O vacancy in the near-interface region of SiO2 on strained Si0.75Ge0.25(001) (matched to Si), 0.9 Å into the Si0.75Ge0.25 from interface 1, total charge 0, reaction: among the atoms of Si-Si + NH3, a step that breaks N-H and forms Si-H by HSE06 (remark: one path at one site in one model; a more direct path may be much lower; not checked against measurements) → energy of the transition state with respect to the neutral site plus free NH3 0.36 eV
regular Si-Si bond near the SiO2/relaxed Si0.25Ge0.75(001) interface, 0.7 Å into the Si0.25Ge0.75 from interface 2, total charge 0, reaction: Si-Si + NH3 → Si-NH2 + H-Si by HSE06 (remark: one path at one site in one model; an end point may not be fully relaxed; more than one step, with one saddle converged; not checked against measurements) → energy of the transition state with respect to the neutral site plus free NH3 2.70 eV
an O vacancy near the interface of nitrided SiO2 on the polar faces of 4H-SiC, 0.4 Å into the amorphous SiO2 from interface 1, the Si face, (0001), of 4H-SiC against nitrided SiO2, total charge 0, reaction: Si-Si + NH3 → Si-NH2 + H-Si by r2SCAN (remark: one path at one site in one model; an end point may not be fully relaxed; may include a change elsewhere in the stack; not checked against measurements) → energy of the transition state with respect to the neutral site plus free NH3 0.69 eV, energy of the reaction-path end point relative to the neutral site and NH3 at infinite separation -0.67 eV